DFT results

LiTaO2 (No. 194) by r2SCAN (remark: without LO-TO splitting) => highest phonon wavenumber at q = 0 (without LO–TO splitting) 694 1/cm
Cu3PS4 (Pmn21) by r2SCAN => vib. free energy (50 K) 42 meV per atom, vib. free energy (100 K) 39 meV per atom, vib. free energy (200 K) 24 meV per atom, vib. free energy (298 K) -1 meV per atom, vib. free energy (600 K) -118 meV per atom, vib. free energy (1000 K) -332 meV per atom
cubic cesium antimonide by HSE06 => clamped-ion dielectric permittivity ε(∞) 6.45, refractive index n 2.54, linear birefringence 0.000, normal-incidence reflectance below the band gap 0.189, high-frequency polarizability α_∞ 28.9 Å³ per formula unit [experiment: Cs3Sb (phase not stated): refractive index = 0.378 (at 206 nm)]
Ba2Ag2TeSF2 (No. 99), conduction-band electrons by HSE06 with spin–orbit coupling => thermoelectric power (TEP) at 900 K with doping of 1e+18 per cubic centimetre -507 μV K⁻¹, thermoelectric power (TEP) at 900 K with doping of 1e+19 per cubic centimetre -311 μV K⁻¹, thermoelectric power (TEP) at 900 K with doping of 1e+20 per cubic centimetre -136 μV K⁻¹
Sr3SiO (Imma) by HSE06 with spin–orbit coupling => n_i(300 K) 5.4e+13 cm⁻³, n_i(600 K) 6.4e+16 cm⁻³, n_i(900 K) 9.9e+17 cm⁻³
Ba3LaTa3O12 (No. 160) by r2SCAN => average electronic contribution to the dielectric constant 4.71
CdAlAsSe (No. 160) by r2SCAN+rVV10 => frequency of the highest phonon mode 377 1/cm, highest zone-centre LO frequency 377 1/cm, average phonon frequency 181 1/cm, Debye temperature Θ_D based on the mean phonon frequency ⟨ω⟩ 347 K, maximum phonon gap 89 1/cm, vibrational zero-point energy 33.7 meV per atom
SrRuF6 (No. 5), calculated at 300 K by r2SCAN => volumetric specific heat at constant volume 2.25 MJ/(m³ K)
Ba2La2MnW2O12 (R-3m) by r2SCAN+U => magnitude of the Mn spin magnetic moment with spin-orbit coupling 4.09 Bohr magnetons
Ag6GeO4(SeO4) (No. 141) by r2SCAN => calculated E_gap 0.00 eV
Mg2Sc3CrS8 (No. 166), calculated at 600 K by r2SCAN => phonon thermal conductivity along the a axis 5.4 W/(m K), κ_ph ∥ b 5.4 W/(m K), κ_L along c 5.4 W/(m K)
LiAg3Ir2O6 (No. 12) by r2SCAN => Li-projected ⟨ω_ph⟩ 287 1/cm, Ag-projected ⟨ω_ph⟩ 115 1/cm, Ir-projected ⟨ω_ph⟩ 183 1/cm, O-projected ⟨ω_ph⟩ 439 1/cm
Sc2SnTe4 (No. 12) by r2SCAN with spin–orbit coupling (remark: The undoped crystal's own electrons and holes change the coefficient by 10 μV/K or more up to 10¹⁹ per cm³ at 300 K, up to 10²⁰ at 600 K and up to 10²⁰ at 900 K, and the second set's often at heavier doping and lower temperature too. Those values, of which some even have their sign reversed, hang on the gap, and on giving electrons and holes the same relaxation time. r2SCAN usually makes a gap too narrow. HSE06 gives these bands a gap of 0.27 eV) => S (undoped, third-best conducting axis, 300 K) -31 μV K⁻¹, S (undoped, third-best conducting axis, 600 K) -55 μV K⁻¹, S (undoped, third-best conducting axis, 900 K) -54 μV K⁻¹
InMoO4F (No. 12), p-type conduction by r2SCAN with spin–orbit coupling (remark: The holes are so heavy that they may hop rather than move in bands, which the calculation assumes) => thermoelectric power (TEP) at 900 K with doping of 1e+18 per cubic centimetre 847 μV K⁻¹, thermoelectric power (TEP) at 900 K with doping of 1e+19 per cubic centimetre 649 μV K⁻¹, thermoelectric power (TEP) at 900 K with doping of 1e+20 per cubic centimetre 450 μV K⁻¹, thermoelectric power (TEP) at 900 K with doping of 1e+21 per cubic centimetre 252 μV K⁻¹
AgPtO2 (No. 10) by r2SCAN => vib. free energy (50 K) 58 meV per atom, vib. free energy (100 K) 55 meV per atom, vib. free energy (200 K) 39 meV per atom, vib. free energy (298 K) 16 meV per atom, vib. free energy (600 K) -92 meV per atom, vib. free energy (1000 K) -291 meV per atom
Ag2ScAlTe4 (No. 82) by r2SCAN+rVV10 and r2SCAN => max. thickness-shear k² 0.6 %, maximum e_31,f 0.13 C m⁻², largest piezoelectric energy harvesting (PEH) figure of merit 0.18 GPa
Cu3ZnF7 (No. 160) by r2SCAN (remark: has imaginary modes) => maximum imaginary frequency in the phonon spectrum (given as negative) -72 1/cm
Zr5CuBi3 (P63/mcm) by PBEsol with spin–orbit coupling => plasma frequency along the a axis 1.8 eV, Drude plasma energy ħω_p in the c direction 3.9 eV
Ba2SrRhO6 (No. 225) by HSE06 => clamped-ion dielectric permittivity ε(∞) 5.38, refractive index n 2.32, linear birefringence 0.000, normal-incidence reflectance below the band gap 0.158, high-frequency polarizability α_∞ 22.1 Å³ per formula unit
A-site-ordered spinel LiFeCr4O8, calculated at 600 K by r2SCAN+U => size of cubic forces relative to harmonic forces in per cent for classical thermal motion 21, % of heat-carrying phonon scattering from 4ph processes 9, 100 × κ_C/(κ_P + κ_C) 3
ScAl(BO3)2 (No. 148), conduction-band electrons by HSE06 with spin–orbit coupling => (S²σ/τ)_max at T = 300 K 19 ×10¹⁰ W/(m K² s), (S²σ/τ)_max at T = 600 K 31 ×10¹⁰ W/(m K² s), (S²σ/τ)_max at T = 900 K 33 ×10¹⁰ W/(m K² s)
LiTi3S6 (P-3m1) by r2SCAN+rVV10 => Li-projected ⟨ω_ph⟩ 284 1/cm, Ti-projected ⟨ω_ph⟩ 196 1/cm, S-projected ⟨ω_ph⟩ 258 1/cm
MgIn2SnAs4 (No. 121) by r2SCAN+rVV10 and r2SCAN => maximum longitudinal piezoelectric stress coefficient 0.01 C m⁻², maximum d_33 over all directions 0.1 pC/N, largest shear piezoelectric strain coefficient 0.3 pC/N, absolute value of the hydrostatic piezoelectric modulus d_h 0.0 pC/N, longitudinal g_max 1.2 mV m/N, maximum thickness-mode electromechanical coupling coefficient k_t² 0.0 %
NiCoMnF6 (No. 102), calculated at 300 K by r2SCAN+U => median mean free path (MFP) of heat-conducting phonons 20 nm, median v_g (heat carriers) 2.8 km s⁻¹, median phonon lifetime (heat-carrying modes) 6.1 ps